Calculated properties

underdense amorphous InGaZnO₄ of density 4.75 g/cm³, H atom (no metal; nearest O at 2.91 and 3.33 Å; H at 0.747 Å) at an O vacancy with two H 3.0 Å away (charge +1; as H2; the missing O was bonded to 1 Ga and 2 Zn; the metals nearest to the vacant site are Ga at 1.8 Å, Zn at 2.6 Å, Zn at 2.8 Å, In at 3.1 Å and Ga at 3.7 Å); LAK on r2SCAN geometries (remark: not checked against measurements; a learned potential made the glass; the structure isn't a minimum in HSE06; this form is never the stable one in HSE06); isotropic part of the ¹H hyperfine tensor 4.1 MHz; ¹H hyperfine coupling tensor principal component (smallest in magnitude) 2.4 MHz; A_mid(¹H) (hyperfine principal value of intermediate magnitude) 3.2 MHz; ¹H hyperfine coupling tensor principal component (largest in magnitude) 6.5 MHz
reaction CoCp(CO)2* → CoCp(CO)* + CO* on Co/Si-terminated CoSi2(110); harmonic transition-state theory on rev-vdW-DF2 (remark: this method missed its lab check on barriers; it probably has a faster way to split); 200 °C forward rate constant, log10(k/s⁻¹) 9.1; 300 °C forward rate constant, log10(k/s⁻¹) 9.8; 400 °C forward rate constant, log10(k/s⁻¹) 10.3; log10 of the site-normalized backward rate constant in s⁻¹ at unit coverages, 300 °C -1.2; log10 γ at 300 °C, γ = reaction probability per gas-surface collision 0.0
aqueous-phase scission of the Si-C linkage by H₃PO₄ in the Si(OH)₂F-CH₃ cluster representing a low-κ SiCOH dielectric, plus 3 explicit H2O, etchant conc. 1 M, proceeding associatively; ωB97M-V/C-PCM//B3LYP-D4 (remark: this method missed its lab check; the change with temperature is unreliable); log10 of the Eyring rate constant per bond (s⁻¹) at 80 °C and 1 M etchant -13.7; log10 of the Eyring rate constant per bond (s⁻¹) at 160 °C and 1 M etchant -10.9
isolated slab with 6 metal-atom layers built from bulk P21/c HfO₂ in the (1̄11) orientation, clean surfaces, 2 Y substituting for Hf and 1 O vacancy per 44 Å² cell, dopants in the surface cation layer; one-shot HSE06 on r2SCAN+rVV10 orbitals and geometries (remark: not checked against measurements; the k-mesh can miss a band edge); dopant-side surface ionization potential 6.46 eV; ionization potential on the side away from the dopants 7.60 eV; surface electron affinity on the side of the slab closer to the dopants 1.41 eV; χ (surface far from the dopants) 2.54 eV; computed electronic band gap (counting any surface states) 5.05 eV
amorphous mixed oxide of indium, gallium and zinc in the atomic proportions 1:4:1, Ga atom (with a share of the trapped electrons; neighbours O at 1.83 and 1.95 Å; H at 2.14 Å; nearest metal In at 2.68 Å; 2.06 Å from the defect) at an O vacancy holding one H (charge -1; as H on metal; the missing O was bonded to 3 Ga; nearest metals Ga at 1.5 Å, Ga at 2.1 Å, Ga at 2.4 Å, Ga at 3.7 Å and Ga at 3.8 Å); r2SCAN (remark: not checked against measurements; a learned potential made the glass; metals trap two of the electrons, and in HSE06 such forms are almost never as stable as charge +1; without the cell's charged background, about 0.2 eV higher per unit of positive charge; with the core hole its sign may differ); initial-state Ga 1s core-level shift (CLS) from the mean Ga binding energy in the defect-free film 0.22 eV; initial-state Ga 1s core-level binding energy shift relative to the same atom in the defect-free structure 0.45 eV
gaseous Ru(EtCp)Me(CO), name: carbonyl(ethylcyclopentadienyl)(methyl)ruthenium; G0W0@ωB97X-D3(BJ)//ωB97X-D3(BJ) (remark: not checked against measurements); BE of occupied level 1 (levels counted from the highest, degeneracies grouped) 7.6 eV; BE of occupied level 2 (levels counted from the highest, degeneracies grouped) 7.8 eV; BE of occupied level 3 (levels counted from the highest, degeneracies grouped) 8.2 eV; BE of occupied level 4 (levels counted from the highest, degeneracies grouped) 9.1 eV; BE of occupied level 5 (levels counted from the highest, degeneracies grouped) 10.0 eV; BE of occupied level 6 (levels counted from the highest, degeneracies grouped) 10.3 eV
V_N + F near the SiO₂/GaN(11̄00) interface, in the GaN, 0.5 Å away from interface 1; TASK (remark: one site in one model; shallow levels aren't counted); stable charge state q at E_F = E_V (GaN) 2 e; stable defect charge state at E_F = E_C of GaN 0.00 e
amorphous indium-zinc oxide (1:3 In:Zn), O atom (bonded to 4 Zn; 3.55 Å from the defect) at an O vacancy (charge 0; the missing O was bonded to 4 Zn; nearest metals Zn at 1.6 Å, Zn at 1.8 Å, Zn at 1.9 Å, Zn at 2.1 Å and Zn at 3.5 Å); HSE06 on r2SCAN geometries (remark: such values missed their lab check; a learned potential made the glass); oxygen-17 quadrupolar coupling C_Q -2.89 MHz
zinc-blende GaAs, B_{Ga}-Zn_{Ga} pair, net charge -1 e; r2SCAN (remark: such values missed their lab check, which had only other elements; one k-point can split like atoms by about 0.3 eV); Ga 2p ΔBE (initial state, defective minus perfect crystal, 4-atom average at 3.4 Å from the defect center) -0.22 eV; initial-state ΔBE(Ga 2p) vs. defect-free crystal (single atom at r = 4.4 Å from defect center) -0.13 eV; Ga 2p ΔBE (initial state, defective minus perfect crystal, 2-atom average at 4.5 Å from the defect center) -0.30 eV; Ga 2p ΔBE (initial state, defective minus perfect crystal, 2-atom average at 5.2 Å from the defect center) -0.10 eV; Ga 2p ΔBE (initial state, defective minus perfect crystal, 2-atom average at 5.3 Å from the defect center) -0.29 eV
an extra H atom in amorphous W4N, in one cell, at the highest saddle of the easiest endless path, with nearby atoms W 1.85, W 1.87, W 1.88 Å away; r2SCAN (remark: a learned potential made the glass); q_Bader(H) -0.49 e; approximate partial volume of H 2.5 Å³; max. displacement u_max of the host atoms (reached by W) 0.18 Å
B4 ZnO, point defect Li_{Zn}, charge -1, C3v symmetry, local vibrational mode: the 2nd highest of 2, in a phonon gap; HSE06 at r2SCAN's lattice (remark: its lab check passed, but had no case like this); mode frequency (harmonic) 350 cm⁻¹
O-covered Ag(100) at a coverage of 18.1 O atoms/nm², starting from the clean surface, reaction O(g) → O(surface), 1.33 nm^2 surface supercell; rev-vdW-DF2//r2SCAN+rVV10 (remark: r2SCAN+rVV10 missed its lab check; a rebuilt layer, which a real surface needn't reach; the slab may be too thin); average reaction energy from zero to this coverage -3.51 eV
Rh(cyclo[C(CHCH₃)CHCHCHCH])(cod)* → Rh(cod)* + cyclo[C(CHCH₃)CHCHCHCH]* on Rh(111), cod: 1,5-cyclooctadiene; harmonic transition-state theory on optB88-vdW//rev-vdW-DF2 (remark: the same calculation in rev-vdW-DF2 missed its lab check on barriers; an adsorbate's ring lies on the surface, and has nearly left its metal); 200 °C forward rate constant, log10(k/s⁻¹) 12.8; 300 °C forward rate constant, log10(k/s⁻¹) 12.9; 400 °C forward rate constant, log10(k/s⁻¹) 13.0
amorphous mixed oxide of indium, gallium and zinc in the atomic proportions 2:1:2, Zn atom (neighbours O at 1.95, 1.95, 2.01 and 2.08 Å; nearest metal Zn at 3.18 Å; 2.48 Å from the defect) at interstitial H (charge +1; as a hydroxyl; nearest metals Zn at 2.5 Å, Zn at 2.5 Å, Ga at 2.5 Å, In at 2.7 Å and In at 3.2 Å); r2SCAN (remark: such values missed their lab check; a learned potential made the glass); QCC C_Q for Zn-67 -22.2 MHz; η_Q 0.42
C-type Y₂O₃, Al_{Y}-V_{O} pair, charge +1, spin 1/2, on the Y site with 6 O at a mean 2.28 Å, about C1 symmetry, nucleus: O with 1 Al at 1.88 Å and 3 Y at 2.39 to 2.55 Å, 4.38 Å from the atom with the most spin; HSE06; principal component of A(¹⁷O) with the smallest absolute value -10.6 MHz; oxygen-17 hyperfine interaction tensor eigenvalue with the middle absolute value -10.8 MHz; largest-magnitude principal value of the ¹⁷O hyperfine tensor -15.9 MHz; core-polarization contribution to the ¹⁷O isotropic hyperfine coupling constant 1.03 MHz
chlorine as an impurity at the asymmetrical 52.2° (3 4̄ 0)//(2 1̄1 10) boundary (Σ = 75) in RuAl with the CsCl structure, lowest-energy configuration from the search, coverage 3.0 nm⁻²; RPBE (remark: not checked against measurements; the solute changed the boundary's structure; counted from an added atom in the bulk, though it's lower there on a host's site; a lower structure may exist); segregation energy from an interstitial site in bulk RuAl (negative if bound) (mean per solute atom) -4.52 eV